Computed values

According to r2SCAN, ZnAu2Ca3 (No. 123) has an imaginary part of the interband dielectric function at 3 eV of 6.6 and an imaginary part of the interband dielectric function at 5 eV of 5.0.